DFT results

compound	case	functional	remark	energy to split into adsorbed clusters of 3 and 2 atoms [eV]
Au_5 on TiN(111):F, with F in all sites of the next N layer	most favorable adsorption geometry found, cluster unreacted with the surface	RPBE	the same calculation in r2SCAN+rVV10 missed its lab check; a larger cell may hold a lower, longer shape; rests on an intact structure that is metastable against reacting with the surface; the program warned about an electronic state; a cluster changed between flat and heaped in this method; the heaped form may be barely stable, or a saddle; an idealized termination	1.83